formula & symmetry & functional & result \\
\hline
BaMgAg3 & P63/mmc, hexagonal & r2SCAN & average QTAIM charge of Ba 1.30 e; average QTAIM charge of Mg 1.44 e; average QTAIM charge of Ag -0.91 e \\
La2MgPt3Ga4 & P-4m2 & r2SCAN & average QTAIM charge of La 1.61 e; average QTAIM charge of Mg 1.51 e; average QTAIM charge of Pt -1.57 e; average QTAIM charge of Ga 0.00 e \\
Ba4SbAsO & I4mm, tetragonal & r2SCAN+rVV10 & average QTAIM charge of Ba 1.33 e; average QTAIM charge of Sb -1.93 e; average QTAIM charge of As -1.91 e; average QTAIM charge of O -1.47 e \\
Y4Pd5Pt & C2/m & r2SCAN & average QTAIM charge of Y 1.72 e; average QTAIM charge of Pd -1.15 e; average QTAIM charge of Pt -1.13 e \\
Ta3Mo2Ir & P4/mmm, tetragonal & r2SCAN & average QTAIM charge of Ta 0.89 e; average QTAIM charge of Mo -0.55 e; average QTAIM charge of Ir -1.57 e \\
Ca2TiVO6 & P21/m, monoclinic & r2SCAN+U & average QTAIM charge of Ca 1.60 e; average QTAIM charge of Ti 2.37 e; average QTAIM charge of V 2.23 e; average QTAIM charge of O -1.30 e \\
BaAg2Pa2S7 & I4/mmm, tetragonal & r2SCAN+rVV10 & average QTAIM charge of Ag 0.46 e; average QTAIM charge of Ba 1.58 e; average QTAIM charge of Pa 2.33 e; average QTAIM charge of S -1.02 e \\
YAuSi & P63/mmc & r2SCAN & average QTAIM charge of Y 1.82 e; average QTAIM charge of Au -1.63 e; average QTAIM charge of Si -0.20 e \\